Calculated properties

At the PBEsol level, Sc4As2Se3 (C2/m) (+3% [010] uniaxial strain) shows a ΔE vs. the undeformed cell of 5.505 meV per atom and a σ_uniaxial (tensile > 0) of 2.781 GPa.
According to PBEsol+DMFT, Sc3CoAg2 (P4/mmm) (+2.25% biaxial strain in the (001) plane, other dimensions held) has a largest long-lived d-shell local moment in the paramagnetic state of 0.391 μ_B, a max. d-shell μ_inst of 1.474 μ_B and a mass enhancement m*/m of 1.240.
At the PBEsol level, Sc4C3 (I-43d) (-1.6% equibiaxial strain in (110)) shows an average volume per atom of 13 Å^3/atom.
At the r²SCAN level, CuCd2GaS4 (I-42m) (-0.5% [001] uniaxial strain) shows an average volume per atom of 22 Å^3/atom.
According to PBEsol, Sr2AlNbO6 (C2/m) has a softest optical mode frequency at q = 0 (negative if unstable) of 12.31 1/cm.
According to HSE06, ordered IrGe0.5Si0.5 (P4/nmm) (remark: doubtful: it includes the strain energy of another functional's geometry) has a formation enthalpy of -0.4 eV per atom.
According to PBEsol, WAu4 (I4/m) has an average volume per atom of 17 Å^3/atom.
According to HSE06, ordered ScP0.5Sb0.5 (P63/mmc) has an average volume per atom of 22 Å^3/atom.